Computed values

Task: estimate the r²SCAN+rVV10 result for the (11-20) NiCaSi2 surface (space group #194) (3.8 Å thick film).
Answer: density of states within about 0.2 eV of the Fermi level 0.733 states/eV per atom

Q: What does r²SCAN give for an indium substitutional on tin (In_Sn) in SnGe2 (space group #141) (1 of 10 replaced)?
A: The lattice constant a is 4.215 Å, the lattice constant c is 18.09 Å, the mean distance from the doped site to its 4 nearest neighbours is 2.613 Å and the change in volume per atom is -0.074 %.